Calculated properties

- Pt [Fm-3m], interstitial B at the 1/2⟨110⟩ 60° dislocation, Burgers vector 1/2⟨110⟩, line along ⟨110⟩, glide plane (111), one defect per 8.3 Å of line: RPBE on PBEsol geometries (remark: the same calculation in r2SCAN missed its lab check in other metals) Eb to the dislocation, positive if attractive 0.70 eV
- GaN(0001) with three Cl for every four top Ga atoms, ligand transfer Cl* + Zn(C2H5)2 → C2H5* + ZnCl(C2H5), which hands C2H5 to a top Ga atom (originally bonded to 3 N and 2 Cl), surface area of 1.05 nm² per cell: r2SCAN+rVV10 (remark: not checked against measurements; other bonds change too; the polar slab has an unscreened field) reaction energy from the separated reactants to the separated products -0.38 eV, energy to desorb the gaseous product 0.38 eV
- adsorbate-free, SrO-terminated (001) slab of tetragonal SrTiO3, etch step SOCl2(g) → Cl (on 4 Sr) + SOCl (on 1 O and 3 Sr), with the surface's Ti-O, Sr-O, Sr-O and Sr-O parted (SOCl2 breaking its S-Cl bond), surface area of 1.21 nm² per cell: RPBE//r2SCAN+rVV10 (remark: not checked against measurements; a higher saddle may lie on the way; a lower path may exist; the path starts from an adduct; the saddle covers only a later part of the step; the saddle covers only part of the step; the saddle may be that of another motion) energy barrier for the back reaction 0.84 eV
- 2H-MoS2 (P63/mmc) substitutionally doped with osmium to 7.7×10²⁰ cm⁻³ (4.17% of the molybdenum sites), bulk layered crystal, periodic neutral dopants, undoped r2SCAN+rVV10 lattice, site symmetry mm2, no SOC: LAK on r2SCAN+rVV10 geometries (remark: not checked against measurements) Ec(K) − E_CBM in the undoped host 0.039 eV, change in the K-point conduction valley energy measured from the band edge due to doping 0.006 eV